HSE06 (partly with r2SCAN force constants) + T-matrix and Boltzmann transport predicts that a Mn atom occupying a C lattice site in 4H-silicon carbide (4H polytype, quasi-cubic (k) C site, charge +1, 2 unpaired electrons, Mn relaxed off the site, like an interstitial beside a vacancy, no free-carrier scattering, 1e20 defects/cm³, averaged over directions) (remark: the same calculation in r2SCAN missed its lab check on dopants that give free carriers; the defect's scattering is probably a little low; leaves out scattering by the defect's spin or reorientation; from a small supercell, whose images affect the defect strongly) has a κL (300 K, defect IFC perturbation only) of 198 W/(m·K).
HSE06 (partly with r2SCAN force constants) + T-matrix and Boltzmann transport gives the point defect Zn_In in bixbyite In2O3 (C2-symmetric In site, charge +3, 2 unpaired electrons, no free-carrier scattering, 1e20 defects/cm³) (remark: the same calculation in r2SCAN missed its lab check on dopants that give free carriers; the defect's scattering is probably a little low; leaves out scattering by the defect's spin or reorientation; rough, as an atom is too loosely held to be harmonic) a LTC at room temperature with a 20 nm boundary MFP of 3.09 W/(m·K), a LTC at room temperature with a 100 nm boundary MFP of 4.44 W/(m·K) and a LTC at room temperature with a 1000 nm boundary MFP of 6.70 W/(m·K).
PBEsol (partly with r2SCAN force constants) + T-matrix and Boltzmann transport gives Mo on C's site in C (Fd-3m) (charge +2, Mo relaxed off the site, no free-carrier scattering) (remark: the same calculation in r2SCAN missed its lab check on dopants that give free carriers; from a small supercell, whose images affect the defect strongly) a lattice contribution to the thermal conductivity at room temperature with 1 × 10¹⁷ defects per cm³ of 2280 W/(m·K), a κL at room temperature with 1 × 10¹⁸ defects/cm³ of 2060 W/(m·K), a phonon contribution to the thermal conductivity at room temperature with 1 × 10¹⁹ defects per cm³ of 1270 W/(m·K) and a kph (300 K, defect conc. 1e20 cm⁻³) of 400 W/(m·K).
PBEsol (partly with r2SCAN force constants) + T-matrix and Boltzmann transport gives the point defect Si_N in 2H-AlN (charge +1, 2 unpaired electrons, no free-carrier scattering, 1e20 defects/cm³, averaged over directions) (remark: the same calculation in r2SCAN missed its lab check on dopants that give free carriers; the defect's scattering is probably a little low; leaves out scattering by the defect's spin or reorientation; from a small supercell, whose images affect the defect strongly; sensitive to a small gap between the defect's levels) a LTC at room temperature with a 20 nm boundary MFP of 23.3 W/(m·K), a LTC at room temperature with a 100 nm boundary MFP of 40.4 W/(m·K) and a LTC at room temperature with a 1000 nm boundary MFP of 53.2 W/(m·K).